DFT results

According to HSE06, ordered Mg0.5Hg0.5Se0.25S0.75 (Pm, monoclinic) has a calculated band gap of 1.80 eV.
According to HSE06+BSE, SiO2 (silicon(IV) oxide) (C222_1, orthorhombic) (+2.4% shear strain between [100] and [010]) has an electron–hole binding energy of the lowest direct excitonic state of 1.292 eV and a RI at 589 nm (incl. excitons) of 1.542. When unstrained SiO2 (phase not stated) is measured, the refractive index is 1.55 (average index). When unstrained SiO2 (α-quartz, P3121) is measured, the exciton binding energy is 0.6 eV (single crystal, approximate, absorption edge minus first exciton peak).
According to HSE12, W5Ta3 (Im-3m, cubic) (remark: without LO-TO splitting) has a highest Γ-point phonon frequency of 213 1/cm.
At the HSE06 level, MgTiCuIn (P4mm) (remark: without LO-TO splitting) shows a highest Γ-point phonon frequency of 229 1/cm.
At the CAM-B3LYP level, HgTe (mercury(II) telluride) (F-43m, cubic) (+2.4% biaxial strain in the (001) plane, other dimensions held) (remark: doubtful: the run may have ended in a false, metastable or unconverged electronic or spin state) shows a strain energy Es of 19.31 meV/atom and a mean in-plane stress σ∥ (positive = tensile) of 1.818 GPa.
According to r2SCAN, AgPtMo2 (Pmm2, orthorhombic) has an electron-phonon mass enhancement parameter λ of 0.421 and an electronic mean free path at T = 300 K of 6.395 nm.
At the HSE06 level, HfCrAs2 (P-3m1, trigonal) (+2% biaxial strain in the (0001) plane, other dimensions held) shows a net spin moment of 0.00 μB/atom.
At the r²SCAN+D3(BJ) level, chalcopyrite copper aluminium disulphide shows a lowest q = 0 optical phonon frequency ν_opt (minus sign if imaginary) of 82.01 1/cm, an average electronic part of the relative permittivity of 6.018, a static refractive index n(0) averaged over directions of 2.453 and a ne − no of -0.020. In experiments on it, the refractive index is 2.4 (chalcopyrite).
According to PBEsol, AuPtCoMn (Pmmm, orthorhombic) (remark: not the ground state; doubtful: the run may have ended in a false, metastable or unconverged electronic or spin state) has a net spin moment of 0.36 μB/atom.
At the HSE06 level, TiCoPtGa (I-4m2) shows a lowest q = 0 optical phonon frequency ν_opt (minus sign if imaginary) of 142.6 1/cm.
According to LDA, ZnRb2H4 (I4/mmm, tetragonal) has a second-order elastic constant C13 of 11.53 GPa, a second-order elastic constant C33 of 38.88 GPa, a second-order elastic constant C44 of 8.44 GPa, a ν (Hill average) of 0.249, an isotropic aggregate VP of 3.415 km s⁻¹ and a transverse acoustic velocity vT in polycrystalline form of 1.975 km s⁻¹.
At the r²SCAN+rVV10 level, Nb2ZrTe6 (P-31m, trigonal) shows a lowest q = 0 optical phonon frequency ν_opt (minus sign if imaginary) of 80.42 1/cm.
According to r2SCAN, SnHgAg2SSe3 (Cm, monoclinic) has a mean atomic volume of 27.2 Å^3/atom.
According to PBEsol+D3, HgLi2SiS3Se (Cm, monoclinic) has a mean atomic volume of 20.4 Å^3/atom.
According to PET-MAD-S 1.6 (machine-learned potential), Mg2TeH2 (I4/mmm, tetragonal) has a lowest q = 0 optical phonon frequency ν_opt (minus sign if imaginary) of 86.77 1/cm.
According to HISS, CaPt2SiGe (I4mm) has a mean atomic volume of 17.9 Å^3/atom.